Computed values

Formula, System, Theory, Remark, Result
amorphous SiO2 with a surface OH concentration of 4.1 × 10¹⁴ cm⁻², "etch step (*O)2SiCl2 + Cl2(g) → (*O)SiCl3 + *OCl (Cl2 breaking the Si-O back bond; once the site has reacted with 1 HCl), at the Si that starts bonded to O at 1.60, O at 1.61, Cl at 2.03 and Cl at 2.04 Å, whose 1.61 Å bond breaks, 1.45 nm² cell", HSE06-D3(BJ)//r2SCAN+rVV10, "one patch of a glass that a learned potential made; one site of one small amorphous model; the surface is metastable, as it has a lower form", "calculated thin-slab energy gap before the reaction step, taking surface states into account 7.42 eV; pre-reaction highest occupied energy level of the slab with respect to vacuum -8.92 eV; lowest unoccupied level of the slab relative to the vacuum level before reaction -1.50 eV"
2Ga+1Al-backed N dangling-bond trap near SiO2 on polar-face Al0.25Ga0.75N, "0.8 Å into the Al0.25Ga0.75N from interface 2, the N face, (000-1), of Al0.25Ga0.75N against SiO2, total charge 0, reaction: N-H + H′2 → N-H′ + HH′", r2SCAN+rVV10, one path at one site in one model; not checked against measurements, "forward reaction barrier 2.14 eV; activation energy for the reverse reaction, Ea,r 2.14 eV; total-energy change from initial to final state 0.00 eV"